r2SCAN+rVV10 predicts that a surface Si atom (bonded to 4 Ni and Si, and to O of the adsorbate; 0.1 Å above the adsorbate-free surface's top heavy atom; one of 2 alike) beside reacted EtCOOH (split into C3H5O (on Ni and Si) and OH (on Si)) on bare NiSi(010), in the setting Pnma, whose b is the shortest axis (coverage 0.89 per nm²) (remark: the thin slab distorts; the surface is metastable, as it has a lower form; other products may be lower) has a shortest bond length Si-Ni of 2.27 Å, a longest bond length Si-Ni of 2.38 Å, a bond length Si-Si of 2.59 Å and a bond length Si-O (to the adsorbate) of 1.65 Å.